First-principles data

trisilylamine adsorbed on a free monolayer of WSe2, adsorbed without dissociation, 0.66/nm² by HSE06-D3//r2SCAN+rVV10 (remark: not checked against measurements) => E_ad (negative values indicate attraction to the surface) -0.86 eV
CH4 adsorbed on bare rutile GeO2(110), coverage 0.93 per nm², intact by HSE06-D3//r2SCAN+rVV10 (remark: depends on the slab's thickness) => E_ad (negative values indicate attraction to the surface) -0.30 eV
Si-terminated HfSi(210) (lattice constants b < c < a) with adsorbed SiClF3 by rev-vdW-DF2 (remark: this method missed its lab check) => adsorption energy, with more negative values meaning stronger binding -0.44 eV, formation energy referenced to gas-phase HF, SiH4, HCl and H2 -5.08 eV
H2O2 adsorbed on bare monoclinic HfO2(001), coverage 0.95 per nm², intact by RPBE-D3//r2SCAN+rVV10 (remark: the surface is metastable, as it has a lower form; at best metastable, as a reacted form is lower in r2SCAN+rVV10; a bond of the surface opens) => E_ad (negative values indicate attraction to the surface) -1.25 eV
NH2 adsorbed on the clean β-Si3N4(10-10) surface, adsorbed without dissociation, 0.76/nm² by RPBE-D3//r2SCAN+rVV10 (remark: not checked against measurements; a bond of the surface opens) => E_ad (negative values indicate attraction to the surface) -4.56 eV
Ru(CO)4 adsorbed on Ru/Si-terminated CsCl-type RuSi(110) precovered with 3.1 N(CH3)2 per nm², 0.97 nm² cell by RPBE//rev-vdW-DF2 (remark: the same calculation in rev-vdW-DF2 missed its lab check on clean surfaces; the surface itself rearranges) => adsorption energy, with more negative values meaning stronger binding -1.22 eV
SiHCl3 adsorbed on Si-terminated IrSi(011) (axes b < a < c) precovered with 3.8 PF3 per nm², surface cell area 1.57 nm² by r2SCAN+rVV10//rev-vdW-DF2 (remark: the same calculation in rev-vdW-DF2 missed its lab check on clean surfaces) => adsorption energy, with more negative values meaning stronger binding -0.40 eV, ΔE_ads relative to the clean surface (positive = weaker adsorption) 0.15 eV
chd adsorbed on Mo(110) precovered with 5.3 I per nm², 1.12 nm² cell, chd: 1,3-cyclohexadiene by rev-vdW-DF2 (remark: this method missed its lab check on clean surfaces; the layer rearranges into a higher form than its reference, and a lower one may exist) => adsorption energy, with more negative values meaning stronger binding -0.44 eV, ΔE_ads relative to the clean surface (positive = weaker adsorption) 2.23 eV
(CH3)3CNH2 on Ru(0001) with 0.6 p-cymene nm⁻² preadsorbed, 1.59 nm² cell, cymene: p-cymene by optB88-vdW//rev-vdW-DF2 (remark: the same calculation in rev-vdW-DF2 missed its lab check on clean surfaces) => adsorption energy, with more negative values meaning stronger binding -1.37 eV
Al(CH3CH(CH2)CH3)3 adsorbed on Al-terminated RuAl(100) precovered with 2.5 (Cp) per nm², surface cell area 1.61 nm² by optB88-vdW//rev-vdW-DF2 (remark: the same calculation in rev-vdW-DF2 missed its lab check on clean surfaces) => adsorption energy, with more negative values meaning stronger binding -1.23 eV
NO adsorbed on H-terminated Si(110), with one H on each top Si atom, adsorbed without dissociation, 0.80/nm² by RPBE-D3//r2SCAN+rVV10 (remark: not checked against measurements; at best metastable, as a reacted form is lower in r2SCAN+rVV10) => E_ad (negative values indicate attraction to the surface) -0.11 eV
SiMe3(NHSiMe3) adsorbed on bare rutile SnO2(110), adsorbed without dissociation, 0.78/nm² by HSE06-D3//r2SCAN+rVV10 (remark: not checked against measurements; depends on the slab's thickness; at best metastable, as a reacted form is lower in r2SCAN+rVV10) => E_ad (negative values indicate attraction to the surface) -2.42 eV